crystal  symmetry  functional  energy of formation [eV per atom]
ordered Na3OBr0.25Cl0.25I0.5  I4/mmm  DFT (PBE)  -1.37